First-principles data

* Sb monomer on W(211): PBEsol shortest adatom–W bond length at the global-minimum site 2.79 Å, height above the topmost atom of the clean surface at the most stable adsorption site 1.45 Å, Bader charge q in the most favorable site -0.35 e, absolute value of the Hirshfeld-projected spin moment on the adatom, most stable site 0.00 μB